Relaxed structures from a DFT study of Co on Ge's site in Ge4Se3S (P-1)

They can include metastable forms and reference structures, such as a clean host or a free molecule. Learned potentials proposed many of the starting structures, and made any amorphous part.

A periodic cell (CoGe71S18Se54, atomic moments summing to 2.7 μB), relaxed in r2SCAN+rVV10:
144
Lattice="7.2487 8.5952 -10.8559 7.1351 8.7137 10.8612 10.3895 -8.62 10.8881" pbc="T T T"
S 5.497 6.351 -7.059
Se 7.816 9.317 -6.827
Ge 7.863 6.715 -6.654
Ge 10.392 9.761 -6.659
Ge 7.558 4.595 -4.098
Ge 10.059 7.574 -4.129
Se 4.206 4.987 -3.868
S 6.594 7.771 -3.893
Se 9.16 10.813 -3.925
Se 10.089 5.021 -3.848
S 12.439 7.957 -3.796
Se 9.506 7.937 -1.661
Se 4.712 2.145 -1.637
Se 10.593 2.143 -1.639
Se 7.137 5.034 -1.606
Se 13.007 5.059 -1.619
Se 11.945 10.842 -1.63
Ge 6.971 7.595 -1.514
Ge 2.187 1.83 -1.425
Ge 8.065 1.805 -1.422
Ge 13.935 1.822 -1.419
Ge 4.628 4.682 -1.363
Ge 10.498 4.68 -1.352
Ge 12.871 7.603 -1.43
Ge 9.42 10.48 -1.421
Ge 11.787 13.38 -1.444
Ge 10.864 6.812 1.342
Ge 6.035 1.046 1.368
Ge 11.953 1.031 1.367
Ge 8.493 3.896 1.423
Ge 14.365 3.908 1.424
Ge 16.743 6.802 1.358
Ge 13.307 9.675 1.425
Ge 15.653 12.62 1.361
Ge 17.804 1.036 1.512
Se 9.446 0.652 1.632
Se 5.964 3.582 1.649
Se 11.842 3.567 1.647
Se 8.357 6.438 1.611
Se 14.234 6.447 1.627
Se 10.776 9.349 1.627
Se 13.15 12.216 1.62
Se 3.527 0.686 1.68
Se 15.308 0.661 1.719
Se 17.722 3.566 1.744
Se 16.665 9.341 1.651
Se 15.547 15.156 1.703
S 10.028 -2.254 3.795
S 4.152 -2.236 3.806
S 8.933 3.539 3.791
S 3.071 3.574 3.801
S 14.767 3.577 3.801
Se 5.395 6.499 3.821
Se 11.269 6.479 3.842
S 7.856 9.321 3.766
S 13.739 9.319 3.796
Se 10.174 12.242 3.82
Se 16.072 12.242 3.848
Se 6.478 0.702 3.859
Se 12.348 0.692 3.877
Se 17.148 6.478 3.866
Ge 6.531 -1.854 4.135
Ge 12.406 -1.876 4.146
Ge 9.002 1.114 4.123
Ge 11.312 3.926 4.133
Ge 5.456 3.951 4.134
Ge 7.919 6.898 4.098
Ge 13.795 6.894 4.12
Ge 10.236 9.694 4.111
Ge 16.123 9.695 4.138
Ge 12.698 12.636 4.113
Ge 14.839 1.16 4.2
Ge 17.136 3.948 4.213
Co 17.342 1.359 6.554
Ge 6.197 -3.987 6.745
Ge 14.6 -1.092 6.683
Ge 8.679 -1.023 6.731
Ge 5.139 1.795 6.737
Ge 10.973 1.789 6.711
Ge 19.4 4.727 6.693
Ge 7.595 4.758 6.733
Ge 13.432 4.775 6.718
Ge 9.909 7.559 6.747
Ge 15.76 7.601 6.749
Ge 12.386 10.509 6.733
Ge 18.264 10.515 6.736
Ge 12.071 -4.009 6.767
Se 8.723 -3.578 7.013
S 11.058 -0.646 7.049
Se 7.656 2.211 7.028
Se 13.472 2.213 6.961
S 15.817 5.183 7.002
Se 12.435 7.959 7.015
Se 18.303 7.966 7.009
S 9.977 5.135 7.062
S 21.766 5.141 7.071
S 14.766 10.874 7.072
S 20.648 10.896 7.074
Se 16.473 2.181 8.698
Se 8.154 -0.672 9.219
Se 14.056 -0.697 9.163
Se 10.579 2.233 9.211
Se 7.064 5.115 9.221
Se 12.94 5.087 9.214
Se 18.831 5.063 9.171
Se 9.473 8.006 9.242
Se 9.221 -6.447 9.258
Se 11.638 -3.535 9.251
Ge 16.318 4.64 9.309
Se 15.351 7.974 9.251
Se 21.218 7.995 9.257
Ge 11.522 -0.987 9.409
Ge 14.062 1.837 9.396
Ge 10.418 4.765 9.43
Ge 9.127 -3.903 9.511
Ge 8.074 1.865 9.515
Ge 6.964 7.647 9.507
Ge 12.843 7.616 9.517
Ge 18.707 7.598 9.5
Ge 15.377 -1.799 12.206
Ge 14.294 3.98 12.198
Ge 20.17 3.968 12.206
Ge 12.999 -4.711 12.322
Ge 17.828 1.047 12.278
Ge 11.944 1.068 12.285
Ge 16.721 6.827 12.29
Ge 22.595 6.836 12.324
Ge 10.82 6.87 12.313
Se 17.659 3.586 12.448
Se 12.869 -2.169 12.491
Se 15.295 0.743 12.468
Se 11.786 3.607 12.476
Se 14.193 6.517 12.509
Se 20.07 6.504 12.518
S 12.387 0.71 14.652
Se 14.701 3.637 14.699
Ge 12.438 -1.715 14.984
Ge 14.771 1.087 14.966
Ge 17.227 4.033 14.952
Ge 11.35 4.051 14.969
Ge 14.429 -1.033 17.624
Ge 16.886 1.922 17.63
Se 16.948 -0.629 17.899
S 19.268 2.284 17.958

A periodic cell (CoGe71S18Se54, atomic moments summing to 2.7 μB), relaxed in r2SCAN+rVV10:
144
Lattice="7.2487 8.5952 -10.8559 7.1351 8.7137 10.8612 10.3895 -8.62 10.8881" pbc="T T T"
S 5.498 6.345 -7.069
Se 7.826 9.302 -6.85
Ge 7.869 6.7 -6.674
Ge 10.397 9.754 -6.672
Ge 7.55 4.597 -4.106
Ge 10.048 7.572 -4.14
Se 4.197 4.986 -3.879
Se 10.08 5.02 -3.855
S 6.585 7.773 -3.917
Se 9.142 10.809 -3.947
S 12.426 7.956 -3.803
Se 9.488 7.939 -1.675
Se 4.705 2.147 -1.645
Se 10.585 2.143 -1.643
Se 7.124 5.043 -1.617
Se 12.997 5.059 -1.625
Se 11.918 10.841 -1.641
Ge 6.952 7.607 -1.54
Ge 11.767 13.378 -1.456
Ge 2.18 1.83 -1.437
Ge 8.057 1.809 -1.426
Ge 13.926 1.819 -1.423
Ge 4.618 4.685 -1.373
Ge 10.489 4.681 -1.36
Ge 12.86 7.601 -1.437
Ge 9.389 10.479 -1.445
Ge 10.853 6.814 1.332
Ge 15.647 12.61 1.349
Ge 6.035 1.043 1.36
Ge 11.957 1.03 1.369
Ge 8.486 3.897 1.413
Ge 14.358 3.907 1.419
Ge 16.736 6.796 1.355
Ge 13.295 9.673 1.413
Ge 17.795 1.037 1.494
Se 9.45 0.649 1.631
Se 5.959 3.581 1.638
Se 11.835 3.567 1.643
Se 8.347 6.438 1.6
Se 14.225 6.445 1.623
Se 10.763 9.35 1.616
Se 16.657 9.333 1.647
Se 13.142 12.213 1.608
Se 3.529 0.679 1.669
Se 15.305 0.661 1.733
Se 15.548 15.146 1.684
Se 17.715 3.563 1.752
S 10.025 -2.256 3.793
S 4.15 -2.24 3.796
S 8.926 3.541 3.783
S 3.069 3.569 3.789
S 14.754 3.582 3.801
Se 5.385 6.497 3.808
Se 11.257 6.481 3.833
S 7.845 9.32 3.757
S 13.727 9.319 3.786
Se 10.167 12.241 3.81
Se 16.066 12.238 3.838
Se 6.476 0.699 3.85
Se 12.347 0.693 3.882
Se 17.14 6.474 3.864
Ge 6.529 -1.858 4.125
Ge 12.403 -1.879 4.143
Ge 8.997 1.115 4.119
Ge 11.304 3.928 4.128
Ge 5.452 3.95 4.123
Ge 7.908 6.897 4.086
Ge 13.781 6.896 4.115
Ge 10.225 9.693 4.101
Ge 16.111 9.691 4.132
Ge 12.692 12.63 4.101
Ge 14.835 1.173 4.217
Ge 17.119 3.946 4.222
Co 17.322 1.363 6.485
Ge 6.19 -3.989 6.74
Ge 14.595 -1.094 6.666
Ge 8.665 -1.025 6.726
Ge 5.121 1.793 6.73
Ge 10.948 1.794 6.712
Ge 19.386 4.722 6.679
Ge 7.579 4.756 6.728
Ge 13.407 4.785 6.72
Ge 9.899 7.557 6.74
Ge 15.746 7.612 6.748
Ge 12.379 10.509 6.728
Ge 18.257 10.514 6.732
Ge 12.062 -4.01 6.758
Se 8.714 -3.58 7.008
S 11.042 -0.643 7.044
Se 7.637 2.209 7.024
Se 13.444 2.222 6.955
S 15.794 5.194 6.992
Se 12.426 7.958 7.009
Se 18.292 7.966 7.004
S 9.963 5.132 7.055
S 21.752 5.139 7.059
S 14.76 10.876 7.067
S 20.641 10.894 7.07
Se 16.457 2.181 8.649
Se 14.045 -0.697 9.147
Se 11.629 -3.535 9.242
Se 8.143 -0.676 9.214
Se 10.56 2.233 9.211
Se 7.046 5.111 9.214
Se 12.923 5.089 9.214
Se 18.816 5.058 9.157
Se 9.462 8.005 9.234
Se 15.342 7.978 9.249
Se 9.214 -6.45 9.256
Ge 16.301 4.632 9.291
Se 21.207 7.991 9.252
Ge 11.512 -0.986 9.402
Ge 14.059 1.836 9.382
Ge 10.398 4.767 9.424
Ge 9.119 -3.905 9.506
Ge 8.056 1.862 9.511
Ge 6.952 7.645 9.498
Ge 12.832 7.619 9.513
Ge 18.695 7.592 9.493
Ge 15.367 -1.799 12.193
Ge 14.29 3.975 12.193
Ge 20.162 3.967 12.197
Ge 12.99 -4.714 12.312
Ge 17.818 1.046 12.27
Ge 11.936 1.063 12.281
Ge 16.722 6.824 12.288
Ge 22.591 6.839 12.319
Ge 10.824 6.863 12.302
Se 17.65 3.587 12.44
Se 12.859 -2.172 12.484
Se 15.283 0.743 12.458
Se 11.781 3.602 12.469
Se 14.193 6.513 12.501
Se 20.065 6.504 12.514
S 12.38 0.708 14.648
Se 14.695 3.634 14.694
Ge 17.221 4.029 14.945
Ge 12.432 -1.717 14.978
Ge 14.765 1.083 14.958
Ge 11.345 4.046 14.961
Ge 14.416 -1.035 17.618
Ge 16.873 1.921 17.625
Se 16.937 -0.631 17.889
S 19.257 2.283 17.947

A periodic cell (CoGe31S8Se24, atomic moments summing to 2.7 μB), relaxed in r2SCAN+rVV10:
64
Lattice="-11.7588 0.0165 -0.0215 3.5389 -2.9523 -10.8487 -3.7098 -11.5476 0.0072" pbc="T T T"
Ge -11.762 -13.444 -9.46
Ge -5.921 -13.433 -9.526
Ge -1.087 -7.685 -9.529
Ge -6.966 -7.639 -9.536
Ge -9.321 -10.566 -9.444
Ge -3.452 -10.582 -9.445
Ge -4.53 -4.79 -9.436
Ge 1.358 -4.819 -9.438
Se -8.424 -13.805 -9.213
Se -2.512 -13.83 -9.209
Se -5.978 -10.911 -9.214
Se -0.083 -10.924 -9.184
Se -9.462 -8.029 -9.236
Se -3.586 -8.049 -9.226
Se -1.159 -5.157 -9.223
Se -7.048 -5.111 -9.215
S -8.884 -10.906 -7.065
S -3.019 -10.935 -7.074
S -9.973 -5.151 -7.074
S -4.076 -5.159 -7.065
Se -6.535 -7.98 -7.029
Se -0.662 -8.012 -7.012
Se -1.751 -2.227 -7.021
Se -7.67 -2.187 -6.939
Ge -2.953 -13.357 -6.726
Ge -8.834 -13.313 -6.688
Ge -6.497 -10.521 -6.721
Ge -0.63 -10.548 -6.71
Ge -9.9 -7.567 -6.729
Ge -4.016 -7.572 -6.723
Ge -7.6 -4.752 -6.702
Ge -1.695 -4.774 -6.735
Ge -10.233 -9.731 -4.165
Ge -11.31 -3.991 -4.187
Ge -3.087 -1.163 -4.151
Ge -4.359 -9.756 -4.132
Ge -7.925 -6.94 -4.138
Ge -2.044 -6.944 -4.149
Ge -5.439 -3.959 -4.124
Se -10.1 -12.26 -3.893
Se -11.283 -6.529 -3.854
Co -8.639 -1.475 -3.913
Se -4.274 -12.301 -3.844
S -7.853 -9.353 -3.815
S -1.979 -9.352 -3.797
Se -5.406 -6.505 -3.847
S -8.928 -3.694 -3.839
S -3.051 -3.578 -3.801
Se -9.436 -0.69 -1.815
Se -10.775 -9.372 -1.667
Se -11.83 -3.598 -1.683
Se -3.513 -0.699 -1.654
Se -4.895 -9.361 -1.649
Se -8.343 -6.499 -1.633
Se -2.476 -6.474 -1.648
Se -5.969 -3.589 -1.642
Ge -13.278 -9.731 -1.46
Ge -8.5 -3.963 -1.451
Ge -7.407 -9.711 -1.44
Ge -2.594 -3.938 -1.43
Ge -6.023 -1.051 -1.377
Ge -0.138 -1.104 -1.354
Ge -10.85 -6.848 -1.342
Ge -4.978 -6.836 -1.346

A periodic cell (CoGe71S18Se54, atomic moments summing to 2.7 μB), relaxed in r2SCAN+rVV10:
144
Lattice="7.2487 8.5952 -10.8559 7.1351 8.7137 10.8612 10.3895 -8.62 10.8881" pbc="T T T"
S 5.496 6.371 -7.056
Se 7.826 9.331 -6.921
Ge 7.87 6.761 -6.683
Ge 10.368 9.748 -6.693
Ge 7.557 4.6 -4.099
Ge 10.043 7.582 -4.116
Se 9.062 10.839 -3.893
Se 4.203 5.014 -3.849
Se 10.081 5.029 -3.839
S 12.428 7.964 -3.789
Se 4.705 2.151 -1.639
Se 10.589 2.156 -1.631
Se 7.131 5.035 -1.607
Se 13.002 5.066 -1.61
Se 9.499 7.942 -1.644
Se 11.943 10.842 -1.632
Ge 6.966 7.575 -1.462
Ge 2.179 1.836 -1.422
Ge 8.063 1.817 -1.418
Ge 13.933 1.83 -1.411
Ge 12.861 7.608 -1.423
Ge 9.425 10.486 -1.392
Ge 11.781 13.383 -1.434
Ge 4.619 4.684 -1.349
Ge 10.494 4.693 -1.344
Ge 6.052 1.047 1.368
Ge 11.953 1.039 1.377
Ge 8.498 3.902 1.442
Ge 14.367 3.912 1.428
Ge 10.863 6.816 1.358
Ge 16.738 6.804 1.374
Ge 13.302 9.678 1.447
Ge 15.655 12.601 1.367
Ge 17.825 1.026 1.452
Se 9.448 0.662 1.645
Se 8.356 6.444 1.627
Se 14.229 6.452 1.637
Se 10.771 9.352 1.643
Se 13.148 12.22 1.632
Se 3.549 0.685 1.662
Se 15.313 0.663 1.682
Se 5.967 3.581 1.657
Se 11.844 3.573 1.658
Se 17.726 3.566 1.713
Se 16.655 9.34 1.668
Se 15.554 15.134 1.69
S 4.141 -2.222 3.814
S 10.026 -2.238 3.812
S 8.935 3.542 3.809
S 3.057 3.57 3.803
S 14.781 3.562 3.797
Se 5.391 6.498 3.841
S 7.854 9.323 3.789
S 13.737 9.319 3.815
Se 10.179 12.252 3.838
Se 6.475 0.713 3.866
Se 12.365 0.698 3.884
Se 11.271 6.482 3.857
Se 17.148 6.472 3.877
Se 16.068 12.253 3.862
Ge 6.522 -1.842 4.148
Ge 9.002 1.118 4.135
Ge 5.441 3.946 4.138
Ge 11.318 3.929 4.144
Ge 7.916 6.899 4.116
Ge 13.797 6.893 4.133
Ge 10.236 9.7 4.128
Ge 12.702 12.658 4.123
Ge 12.409 -1.867 4.155
Ge 14.874 1.139 4.163
Ge 17.158 3.93 4.183
Ge 16.12 9.702 4.152
Ge 14.557 -1.056 6.731
Ge 8.677 -1.02 6.74
Ge 5.129 1.797 6.735
Ge 11.013 1.778 6.721
Ge 13.46 4.747 6.741
Ge 7.591 4.762 6.737
Ge 19.354 4.76 6.742
Ge 12.382 10.515 6.736
Ge 18.258 10.522 6.745
Ge 6.19 -3.978 6.753
Ge 12.069 -3.999 6.773
Ge 9.903 7.568 6.752
Ge 15.773 7.57 6.753
Se 8.715 -3.574 7.026
S 16.932 -0.766 7.05
Co 17.198 1.47 6.967
Se 7.646 2.209 7.024
Se 13.534 2.192 7.022
Se 12.428 7.965 7.026
Se 18.303 7.972 7.029
S 11.059 -0.648 7.07
S 9.97 5.144 7.07
S 15.837 5.148 7.062
S 21.734 5.14 7.087
S 14.763 10.884 7.074
S 20.641 10.905 7.083
Se 16.417 2.236 9.082
Se 8.143 -0.663 9.224
Se 14.029 -0.686 9.219
Se 10.573 2.233 9.218
Se 7.055 5.121 9.221
Se 12.935 5.092 9.227
Se 18.809 5.095 9.224
Se 9.465 8.012 9.246
Se 9.215 -6.442 9.253
Se 11.632 -3.542 9.264
Se 15.347 7.991 9.253
Se 21.222 8.005 9.266
Ge 11.499 -1 9.438
Ge 16.29 4.749 9.415
Ge 10.411 4.766 9.436
Ge 9.122 -3.904 9.524
Ge 13.949 1.843 9.505
Ge 8.061 1.871 9.511
Ge 12.841 7.625 9.524
Ge 18.714 7.631 9.526
Ge 6.957 7.654 9.513
Ge 15.372 -1.796 12.229
Ge 14.287 3.983 12.223
Ge 20.162 3.97 12.225
Ge 13.001 -4.7 12.323
Ge 11.932 1.073 12.308
Ge 17.818 1.059 12.304
Ge 16.72 6.837 12.307
Ge 22.593 6.837 12.327
Ge 10.828 6.865 12.312
Se 12.864 -2.16 12.505
Se 15.288 0.742 12.509
Se 11.781 3.611 12.497
Se 17.656 3.598 12.491
Se 14.193 6.518 12.526
Se 20.068 6.507 12.529
S 12.373 0.71 14.674
Se 14.699 3.648 14.72
Ge 12.433 -1.716 15.001
Ge 14.757 1.094 14.995
Ge 17.225 4.049 14.987
Ge 11.345 4.065 14.99
Ge 14.414 -1.033 17.628
Ge 16.881 1.921 17.627
Se 16.936 -0.632 17.903
S 19.264 2.292 17.959

A periodic cell (CoGe31S8Se24, charge +1, net moment 2 μB), relaxed in HSE06 with forces of up to 0.12 eV/Å left:
64
Lattice="-11.7588 0.0165 -0.0215 3.5389 -2.9523 -10.8487 -3.7098 -11.5476 0.0072" pbc="T T T"
Ge -5.939 -13.411 -9.485
Ge -1.108 -7.66 -9.498
Ge -6.982 -7.609 -9.512
Ge -11.821 -13.382 -9.432
Ge -9.349 -10.55 -9.425
Ge -3.487 -10.541 -9.437
Ge -4.539 -4.766 -9.394
Ge 1.343 -4.784 -9.416
Se -8.442 -13.784 -9.198
Se -2.545 -13.787 -9.173
Se -6.011 -10.885 -9.211
Se -9.48 -8.011 -9.246
Se -3.611 -8.007 -9.213
Se -7.056 -5.076 -9.216
Se -1.172 -5.128 -9.207
Se -0.121 -10.879 -9.141
S -8.894 -10.884 -7.059
S -3.077 -10.888 -7.064
S -9.972 -5.155 -7.069
Se -6.567 -7.952 -7.013
Se -0.69 -7.98 -6.987
S -4.088 -5.14 -7.045
Se -1.793 -2.196 -6.983
Se -7.668 -2.193 -6.863
Ge -8.81 -13.282 -6.678
Ge -3.015 -13.288 -6.703
Ge -6.511 -10.496 -6.725
Ge -0.707 -10.497 -6.683
Ge -9.913 -7.566 -6.738
Ge -4.04 -7.548 -6.717
Ge -7.604 -4.793 -6.699
Ge -1.706 -4.751 -6.727
Co -8.498 -1.557 -4.397
Ge -10.157 -9.738 -4.175
Ge -11.271 -4.011 -4.212
Ge -4.417 -9.68 -4.08
Ge -7.906 -6.927 -4.1
Ge -2.069 -6.876 -4.114
Ge -5.433 -3.941 -4.083
Ge -3.147 -1.109 -4.063
Se -9.968 -12.26 -3.887
Se -4.34 -12.239 -3.889
Se -11.29 -6.53 -3.872
S -8.885 -3.789 -3.892
S -7.803 -9.337 -3.766
S -2.027 -9.274 -3.836
Se -5.39 -6.488 -3.814
S -3.065 -3.526 -3.773
Se -9.375 -0.714 -2.185
Se -10.766 -9.382 -1.694
Se -11.806 -3.574 -1.724
Ge -13.258 -9.816 -1.571
Se -4.876 -9.35 -1.576
Se -8.356 -6.482 -1.601
Se -2.466 -6.444 -1.613
Se -5.981 -3.577 -1.609
Se -3.519 -0.686 -1.56
Ge -8.517 -3.931 -1.505
Ge -0.022 -1.07 -1.475
Ge -7.394 -9.693 -1.39
Ge -10.862 -6.853 -1.375
Ge -2.572 -3.897 -1.415
Ge -6.05 -1.046 -1.377
Ge -4.967 -6.813 -1.311

A periodic cell (CoGe31S8Se24, net moment 3 μB), relaxed in HSE06:
64
Lattice="-11.7588 0.0165 -0.0215 3.5389 -2.9523 -10.8487 -3.7098 -11.5476 0.0072" pbc="T T T"
Ge -5.914 -13.401 -9.495
Ge -1.093 -7.651 -9.505
Ge -6.969 -7.608 -9.534
Ge -11.798 -13.389 -9.425
Ge -9.339 -10.552 -9.428
Ge -3.477 -10.53 -9.449
Ge -4.52 -4.757 -9.405
Ge 1.357 -4.782 -9.42
Se -8.411 -13.78 -9.171
Se -5.995 -10.878 -9.209
Se -9.463 -8.016 -9.235
Se -3.593 -7.999 -9.211
Se -7.042 -5.075 -9.213
Se -1.155 -5.125 -9.202
Se -2.517 -13.795 -9.137
Se -0.107 -10.885 -9.125
S -8.878 -10.88 -7.058
S -3.061 -10.876 -7.076
S -9.952 -5.165 -7.076
S -4.062 -5.135 -7.053
Se -0.68 -7.987 -6.991
Se -6.55 -7.948 -7.03
Se -1.757 -2.195 -6.989
Se -7.648 -2.207 -6.865
Ge -2.991 -13.269 -6.668
Ge -6.498 -10.488 -6.72
Ge -0.693 -10.496 -6.669
Ge -9.9 -7.571 -6.731
Ge -4.029 -7.537 -6.711
Ge -7.583 -4.797 -6.7
Ge -1.683 -4.746 -6.715
Ge -8.803 -13.273 -6.644
Co -8.551 -1.547 -4.41
Ge -10.184 -9.748 -4.158
Ge -11.283 -4.015 -4.194
Ge -4.425 -9.691 -4.083
Ge -7.922 -6.93 -4.107
Ge -2.076 -6.89 -4.11
Ge -5.447 -3.939 -4.1
Ge -3.153 -1.108 -4.103
Se -10.014 -12.261 -3.908
Se -4.354 -12.236 -3.862
Se -11.3 -6.532 -3.853
S -8.905 -3.788 -3.899
S -7.823 -9.335 -3.775
S -2.037 -9.281 -3.813
Se -5.405 -6.484 -3.826
S -3.079 -3.533 -3.774
Se -9.396 -0.731 -2.176
Se -10.771 -9.397 -1.684
Se -11.826 -3.584 -1.712
Se -4.899 -9.337 -1.589
Se -8.369 -6.486 -1.621
Se -2.495 -6.437 -1.618
Se -5.995 -3.572 -1.638
Se -3.543 -0.677 -1.607
Ge -13.268 -9.844 -1.547
Ge -8.528 -3.927 -1.514
Ge -7.414 -9.691 -1.402
Ge -10.87 -6.87 -1.355
Ge -2.593 -3.896 -1.422
Ge -0.033 -1.077 -1.448
Ge -6.072 -1.036 -1.398
Ge -4.994 -6.808 -1.328

A periodic cell (CoGe31S8Se24, charge -1, net moment 2 μB), relaxed in HSE06 with forces of up to 0.12 eV/Å left:
64
Lattice="-11.7588 0.0165 -0.0215 3.5389 -2.9523 -10.8487 -3.7098 -11.5476 0.0072" pbc="T T T"
Ge -3.467 -10.544 -9.452
Ge -6.964 -7.641 -9.541
Ge -5.818 -13.451 -9.448
Ge -11.75 -13.424 -9.449
Ge -9.354 -10.585 -9.401
Ge -1.062 -7.702 -9.448
Ge -4.485 -4.791 -9.397
Ge 1.388 -4.79 -9.38
Se -5.975 -10.919 -9.213
Se -9.464 -8.045 -9.207
Se -3.575 -8.014 -9.198
Se -1.123 -5.169 -9.156
Se -7.015 -5.117 -9.206
Se -8.318 -13.813 -9.145
Se -2.451 -13.816 -9.005
Se -0.1 -10.937 -9.01
S -8.844 -10.912 -7.051
S -3.104 -10.849 -7.06
S -9.931 -5.205 -7.054
Se -6.534 -7.98 -7.037
S -4.033 -5.148 -7.041
Se -7.557 -2.278 -6.964
Se -0.666 -8.06 -6.93
Se -1.673 -2.212 -6.931
Ge -6.468 -10.517 -6.723
Ge -9.884 -7.614 -6.693
Ge -4.014 -7.55 -6.701
Ge -7.552 -4.828 -6.681
Ge -1.641 -4.766 -6.673
Ge -8.759 -13.312 -6.623
Ge -2.909 -13.195 -6.526
Ge -0.764 -10.587 -6.548
Co -8.74 -1.402 -4.884
Ge -10.184 -9.796 -4.165
Ge -11.227 -3.993 -4.204
Ge -6.943 -12.607 -4.073
Ge -4.451 -9.658 -4.055
Ge -7.937 -6.912 -4.108
Ge -2.081 -6.868 -4.102
Ge -5.478 -3.904 -4.088
Se -10.124 -12.281 -3.971
S -8.904 -3.682 -3.981
Se -11.309 -6.527 -3.86
Se -4.433 -12.195 -3.838
S -7.82 -9.32 -3.778
S -2.063 -9.245 -3.793
Se -5.419 -6.464 -3.823
S -3.11 -3.487 -3.763
Se -9.44 -0.699 -2.34
Se -10.765 -9.409 -1.705
Se -11.825 -3.557 -1.735
Se -6.035 -3.54 -1.651
Se -4.917 -9.312 -1.567
Se -8.387 -6.434 -1.64
Se -2.502 -6.395 -1.615
Ge -8.585 -3.837 -1.627
Se -3.627 -0.64 -1.595
Ge -13.276 -9.894 -1.542
Ge -6.183 -0.992 -1.487
Ge 0.001 -1.035 -1.451
Ge -7.446 -9.66 -1.41
Ge -10.872 -6.879 -1.381
Ge -2.589 -3.852 -1.428
Ge -5.002 -6.779 -1.335

A periodic cell (CoGe31S8Se24, charge -3, net moment 2 μB), relaxed in HSE06 with forces of up to 0.10 eV/Å left:
64
Lattice="-11.7588 0.0165 -0.0215 3.5389 -2.9523 -10.8487 -3.7098 -11.5476 0.0072" pbc="T T T"
Ge -5.841 -13.484 -9.471
Ge -11.769 -13.384 -9.474
Ge -6.98 -7.741 -9.534
Ge -4.532 -4.831 -9.497
Ge -9.411 -10.624 -9.368
Ge -1.03 -7.536 -9.409
Ge 1.33 -4.607 -9.387
Se -8.399 -13.847 -9.317
Se -5.889 -10.915 -9.254
Ge -3.349 -10.57 -9.303
Se -7.05 -5.21 -9.282
Se -1.201 -4.974 -9.252
Se -9.476 -8.073 -9.197
Se -3.541 -8.007 -9.225
Se -2.457 -13.678 -8.946
Se -0.078 -10.988 -8.805
S -8.745 -11.023 -7.072
Se -6.506 -8.053 -7.052
S -4.115 -5.158 -7.124
S -9.918 -5.093 -7.091
Se -0.692 -7.767 -6.986
Se -7.453 -2.386 -7.046
Se -1.901 -2.167 -7.017
S -3.112 -10.762 -6.888
Ge -6.388 -10.609 -6.783
Ge -4.005 -7.552 -6.765
Ge -7.513 -4.869 -6.784
Ge -1.73 -4.676 -6.766
Ge -4.873 -1.91 -6.791
Ge -10.009 -7.481 -6.72
Ge -2.758 -13.017 -6.28
Ge -12.585 -10.811 -6.094
Co -8.728 -1.491 -4.935
Ge -10.195 -9.782 -4.201
Ge -2.05 -6.935 -4.189
Ge -11.229 -3.981 -4.225
Ge -6.922 -12.639 -4.131
Ge -4.431 -9.693 -4.104
Ge -7.942 -6.92 -4.133
Ge -5.495 -3.902 -4.117
Se -10.169 -12.278 -3.969
Se -11.298 -6.532 -3.863
S -8.891 -3.682 -3.949
Se -4.399 -12.227 -3.814
S -7.801 -9.33 -3.786
S -2.032 -9.322 -3.799
Se -5.427 -6.456 -3.815
S -3.122 -3.51 -3.773
Se -9.46 -0.695 -2.03
Se -10.771 -9.403 -1.707
Se -2.5 -6.419 -1.663
Se -11.832 -3.563 -1.728
Se -6.047 -3.533 -1.672
Se -3.614 -0.632 -1.654
Se -4.89 -9.315 -1.598
Se -8.383 -6.463 -1.641
Ge -8.581 -3.882 -1.609
Ge -6.177 -0.978 -1.498
Ge -13.281 -9.838 -1.44
Ge -7.429 -9.658 -1.423
Ge -10.871 -6.884 -1.37
Ge -2.591 -3.884 -1.428
Ge -4.986 -6.788 -1.328
Ge -0.066 -1.047 -1.344

A periodic cell (CoGe31S8Se24, charge +1), relaxed in HSE06:
64
Lattice="-11.7588 0.0165 -0.0215 3.5389 -2.9523 -10.8487 -3.7098 -11.5476 0.0072" pbc="T T T"
Ge -6.953 -7.598 -9.51
Ge -11.792 -13.408 -9.385
Ge -5.835 -13.426 -9.418
Ge -9.342 -10.59 -9.372
Ge -3.479 -10.539 -9.445
Ge -1.056 -7.738 -9.431
Ge -4.485 -4.775 -9.348
Ge 1.386 -4.8 -9.342
Se -5.985 -10.899 -9.188
Se -9.451 -8.046 -9.201
Se -3.57 -8.02 -9.181
Se -8.332 -13.804 -9.086
Se -1.112 -5.202 -9.129
Se -7.01 -5.072 -9.132
Se -2.462 -13.82 -8.911
Se -0.103 -10.946 -8.933
S -8.853 -10.887 -7.023
S -3.097 -10.861 -7.019
Se -6.534 -7.963 -7.018
S -9.94 -5.242 -7.032
S -4.011 -5.144 -7.011
Se -0.652 -8.132 -6.892
Se -7.603 -2.255 -6.869
Se -1.639 -2.209 -6.898
Ge -6.477 -10.492 -6.698
Ge -9.864 -7.654 -6.693
Ge -4.009 -7.546 -6.688
Ge -1.623 -4.779 -6.656
Ge -8.757 -13.278 -6.567
Ge -7.58 -4.851 -6.606
Ge -2.911 -13.171 -6.483
Ge -0.789 -10.622 -6.517
Co -8.684 -1.397 -4.87
Ge -10.246 -9.755 -4.19
Ge -7.913 -6.931 -4.156
Ge -11.232 -3.947 -4.241
Se -10.222 -12.349 -4.055
Ge -4.496 -9.629 -4.07
Ge -2.074 -6.823 -4.124
Ge -5.444 -3.951 -4.095
S -8.827 -3.513 -4.065
Ge -3.237 -1.119 -4.08
Se -4.464 -12.201 -3.903
S -2.087 -9.223 -3.869
Se -11.273 -6.47 -3.883
S -7.883 -9.342 -3.805
Se -5.395 -6.502 -3.816
S -3.079 -3.526 -3.754
Se -9.37 -0.736 -2.614
Se -11.775 -3.568 -1.761
Ge -13.285 -9.921 -1.693
Se -10.795 -9.386 -1.731
Se -8.404 -6.361 -1.703
Se -4.943 -9.359 -1.566
Se -2.49 -6.433 -1.621
Ge -8.527 -3.785 -1.629
Se -5.989 -3.566 -1.642
Ge 0.081 -1.054 -1.596
Se -3.695 -0.637 -1.622
Ge -6.227 -1.044 -1.493
Ge -7.488 -9.654 -1.431
Ge -10.884 -6.821 -1.396
Ge -2.558 -3.891 -1.413
Ge -5 -6.816 -1.324
